Calculated properties

tetragonal (P42/nmc) phase of ZrO2 doped with Mg on 3.12% of cation sites, with 1.56% of the O sites vacant for charge compensation, epitaxially strained to the (111) plane of the polar phase at 0% biaxial strain, in its own lowest-energy orientation, single Zr31MgO63 SQS; r2SCAN+rVV10; ECN of Mg: 4.9; mean bond length of magnesium atoms: 2.084 Å; ECN of Zr: 6.7; mean bond length of zirconium atoms: 2.154 Å; ECN of O: 3.4; mean bond length of oxygen atoms: 2.153 Å
Be-alloyed rock-salt MgO containing 2 Be in place of Mg per 16 formula units, one SQS realization, (001) film biaxially strained by -1%, symmetry P1; r2SCAN+rVV10 (remark: not checked against measurements); ECoN(Mg): 5.9; largest Mg displacement magnitude u_max from ideal positions: 0.11 Å; largest O displacement magnitude u_max from ideal positions: 0.19 Å
magnesium- and fluorine-doped TiO2 anatase (1 Mg in place of titanium and 2 F in place of oxygen in 8 formula units), most stable of the configurations tested, unstressed, monoclinic Cm; r2SCAN+rVV10 (remark: not checked against measurements); ECoN(Mg): 5.8; largest Mg displacement magnitude u_max from ideal positions: 0.02 Å; largest O displacement magnitude u_max from ideal positions: 0.12 Å; largest F displacement magnitude u_max from ideal positions: 0.07 Å
HfO2:Mg (Pca2₁, 3.12% cation-site substitution, 1.56% of O sites vacant for charge balance), (001) film, equibiaxial strain 0%, one SQS realization, cell contents Hf31MgO63; r2SCAN+rVV10; ECN of Mg: 5.6; mean bond length of magnesium atoms: 2.106 Å; ECN of Hf: 6.7; mean bond length of hafnium atoms: 2.128 Å; ECN of O: 3.4; mean bond length of oxygen atoms: 2.127 Å
Be-alloyed rock-salt MgO containing 2 Be in place of Mg per 16 formula units, (111) thin film clamped to the VN substrate lattice, modeled by one SQS in space group P1; r2SCAN+rVV10 (remark: not checked against measurements); ECoN(Mg): 5.9; largest Mg displacement magnitude u_max from ideal positions: 0.10 Å; largest O displacement magnitude u_max from ideal positions: 0.18 Å
monoclinic HfO2, space group P21/c, doped with magnesium (3.12% of cation sites) and containing 1.56% compensating oxygen vacancies, zero stress, one Hf31MgO63 special quasirandom structure (SQS); r2SCAN+rVV10; ECN of Mg: 5.8; mean bond length of magnesium atoms: 2.117 Å; ECN of Hf: 6.7; mean bond length of hafnium atoms: 2.122 Å; ECN of O: 3.4; mean bond length of oxygen atoms: 2.123 Å
Mg-doped, O-deficient anatase TiO2 (1 Mg_Ti + 1 V_O in 12 f.u.), lowest in energy of the arrangements tried, cell shape and volume relaxed, space group P1; r2SCAN+rVV10 (remark: not checked against measurements); ECoN(Mg): 4.9; largest Mg displacement magnitude u_max from ideal positions: 0.12 Å; largest O displacement magnitude u_max from ideal positions: 1.23 Å
monoclinic Hf0.5Zr0.5O2, space group P21/c, doped with magnesium (3.12% of cation sites) and containing 1.56% compensating oxygen vacancies, epitaxially strained to the (001) plane of the polar phase at +1% biaxial strain, in its own lowest-energy orientation, single Zr16Hf15MgO63 SQS; r2SCAN+rVV10; ECN of Mg: 5.7; mean bond length of magnesium atoms: 2.128 Å; ECN of Hf: 6.7; mean bond length of hafnium atoms: 2.131 Å; ECN of Zr: 6.7; mean bond length of zirconium atoms: 2.143 Å
ZnO (wurtzite), Mg content 75% of cation sites, zero stress, one Mg36Zn12O48 special quasirandom structure (SQS); r2SCAN+rVV10; ECN of Mg: 4.0; mean bond length of magnesium atoms: 1.966 Å; ECN of Zn: 4.0; mean bond length of zinc atoms: 1.978 Å; ECN of O: 4.0; mean bond length of oxygen atoms: 1.969 Å
tetragonal (P42/nmc) phase of ZrO2 doped with Mg on 6.25% of cation sites, with 3.12% of the O sites vacant for charge compensation, epitaxially strained to the (001) plane of the polar phase at 0% biaxial strain, in its own lowest-energy orientation, single Zr30Mg2O62 SQS; r2SCAN+rVV10 (remark: the tetragonal cell is distorted, and is tetragonal only on average); ECN of Mg: 4.9; mean bond length of magnesium atoms: 2.060 Å; ECN of Zr: 6.5; mean bond length of zirconium atoms: 2.148 Å; ECN of O: 3.3; mean bond length of oxygen atoms: 2.145 Å
tetragonal (P42/nmc) phase of Hf0.5Zr0.5O2 doped with Mg on 6.25% of cation sites, with 3.12% of the O sites vacant for charge compensation, epitaxially strained to the (111) plane of the polar phase at +2% biaxial strain, in its own lowest-energy orientation, single Hf15Zr15Mg2O62 SQS; r2SCAN+rVV10 (remark: the tetragonal cell is distorted, and is tetragonal only on average); ECN of Mg: 4.9; mean bond length of magnesium atoms: 2.055 Å; ECN of Hf: 6.5; mean bond length of hafnium atoms: 2.131 Å; ECN of Zr: 6.8; mean bond length of zirconium atoms: 2.163 Å
monoclinic Hf0.5Zr0.5O2, space group P21/c, doped with magnesium (3.12% of cation sites) and containing 1.56% compensating oxygen vacancies, zero stress, one Zr16Hf15MgO63 special quasirandom structure (SQS); r2SCAN+rVV10; ECN of Mg: 5.8; mean bond length of magnesium atoms: 2.121 Å; ECN of Hf: 6.7; mean bond length of hafnium atoms: 2.124 Å; ECN of Zr: 6.6; mean bond length of zirconium atoms: 2.137 Å
HfO2:Mg (Pca2₁, 6.25% cation-site substitution, 3.12% of O sites vacant for charge balance), (001) film, equibiaxial strain 0%, one SQS realization, cell contents Hf30Mg2O62; r2SCAN+rVV10; ECN of Mg: 5.1; mean bond length of magnesium atoms: 2.073 Å; ECN of Hf: 6.6; mean bond length of hafnium atoms: 2.125 Å; ECN of O: 3.4; mean bond length of oxygen atoms: 2.122 Å
rutile-structured TiO2 with 2 magnesium substituted for titanium and 2 missing oxygen atoms per 8 formula units, lowest in energy of the arrangements tried, cell shape and volume relaxed, space group P1; r2SCAN+rVV10 (remark: not checked against measurements; the rutile cell is probably only metastable); ECoN(Mg): 5; largest Mg displacement magnitude u_max from ideal positions: 0.50 Å; largest O displacement magnitude u_max from ideal positions: 0.65 Å
Be-alloyed rock-salt MgO containing 6 Be in place of Mg per 16 formula units, lowest in energy of the arrangements tried, cell shape and volume relaxed, space group P1; r2SCAN+rVV10 (remark: not checked against measurements; the rock-salt cell is probably only metastable; the rock-salt cell is far from its ideal form); ECoN(Mg): 4.5; largest Mg displacement magnitude u_max from ideal positions: 0.91 Å; largest O displacement magnitude u_max from ideal positions: 1.16 Å
anatase TiO2 with 1 Mg for Ti and 2 interstitial H in 16 formula units, lowest arrangement found, stress-free, space group P1; r2SCAN+rVV10 (remark: not checked against measurements); ECoN(Mg): 5.9; largest Mg displacement magnitude u_max from ideal positions: 0.02 Å; largest O displacement magnitude u_max from ideal positions: 0.50 Å; avg. bond distance for H: 0.977 Å; shortest bond distance involving hydrogen: 0.976 Å; ECoN(H): 1
polar orthorhombic (Pca21) Hf0.5Zr0.5O2 with Mg on 6.25% of the cation sites and compensating vacancies on 3.12% of the O sites, stress-free, one quasi-random Hf15Zr15Mg2O62 cell; r2SCAN+rVV10; ECN of Mg: 5.2; mean bond length of magnesium atoms: 2.079 Å; ECN of Hf: 6.6; mean bond length of hafnium atoms: 2.123 Å; ECN of Zr: 6.6; mean bond length of zirconium atoms: 2.141 Å